Computed values

When Ti5NbC5 [No. 8] is calculated with r2SCAN, the enthalpy of formation is -0.95 eV atom⁻¹.
We ran r2SCAN on Sc3CoP2 [No. 62] and found that its calculated density is 4.23 g/cm3, its formation energy with respect to competing phases is 0 meV atom⁻¹, its E_coh is 5.16 eV atom⁻¹ and its N(E_F) is 0.39 per eV per atom.
We ran r2SCAN on NbCoB2 [No. 62] (without spin polarization) and found that its enthalpy of formation is -0.60 eV atom⁻¹.
When Cd2MnI6 [No. 162] is calculated with r²SCAN+U+rVV10, the bulk modulus K is 19 GPa.
When AgZn2AlS4 [No. 121] is calculated with r2SCAN, the magnetization M is 0.00 μB/atom.
We ran r2SCAN on Hf2Ti3Ga4 [P21/c] and found that its enthalpy of formation is -0.57 eV atom⁻¹.
When CePt3Si [No. 99] is calculated with r2SCAN (remark: the magnetic order is undecided), the magnetization M is 0.00 μB/atom.
When Mg8PdPt2 [C2/m] is calculated with r2SCAN, the G is 25 GPa and the E-modulus is 67 GPa.